DFT results

Compound	System	Theory	Remark	Result
Li/Si co-doped zinc-blende GaN (12.5% Li and 25% Si, as fractions of cation sites)	stress-free, one quasi-random Ga30Si12Li6N48 cell	GGA-PBEsol	not checked against measurements	a-axis lattice parameter 4.410 angstrom
chlorine-modified α-Al<sub>2</sub>O<sub>3</sub>(1-102) (4.1 O/nm² of the bare surface replaced, each by 2 Cl)	1.22 nm² cell	r2SCAN+rVV10	a rebuilt layer, which a real surface needn't reach	mean QTAIM (Bader) atomic charge in the starting surface, surface Al subsequently bonded to 1 added Cl 2.58 e; post-modification mean Bader charge of surface Al bound to 1 added Cl 2.57 e; average initial length of the Al–O back bonds left unbroken by the modification, for surface Al atoms that bond to 1 added Cl 1.899 angstrom; mean bond distance from surface Al carrying 1 added Cl to its back-bonded O neighbors, intact bonds, after modification 1.878 angstrom
the reaction SiH2N(CH3)2* → N(CH3)2* + SiH2* on Ni/Si-terminated NiSi(010) (axes b < a < c)	-	RPBE//rev-vdW-DF2	-	barrier height from the adsorbed reactant to the transition state 0.19 eV
Re diffusion along the Σ7 (21-30)[0001] symmetric tilt grain boundary in hcp Ru	-	GGA-PBEsol	the same calculation in r2SCAN missed its lab check	energy barrier for migration along [0001] of the pair formed by Re on a Ru site and a Ru vacancy 1.81 eV; energy barrier for migration along [4-510] of the pair formed by Re on a Ru site and a Ru vacancy 2.49 eV; E<sub>m</sub>(Re_i) along [0001], interstitial or interstitialcy 1.09 eV